DFT results

1. Sr3Au2Al4 (C2/m, No. 12): r²SCAN DOS at EF with SOC 0.48 per eV per atom
2. Sc6AuBi2 (P-62m, No. 189): r²SCAN DOS at EF with SOC 0.62 per eV per atom
3. Pt12InSb3 (Fmm2): r²SCAN DOS at EF with SOC 0.34 per eV per atom
4. VRhIrGa (I-4m2, No. 119): r²SCAN DOS at EF with SOC 0.55 per eV per atom
5. Nb4SiSb2 (I4/mcm, No. 140): r²SCAN DOS at EF with SOC 0.60 per eV per atom
6. Cs3AcTh2Te6 (C2/m): r²SCAN+rVV10 DOS at EF with SOC 0.57 per eV per atom
7. LaSnS (P4/nmm): r²SCAN+rVV10 DOS at EF with SOC 0.47 per eV per atom
8. LiTl (Cmce): r²SCAN DOS at EF with SOC 0.29 per eV per atom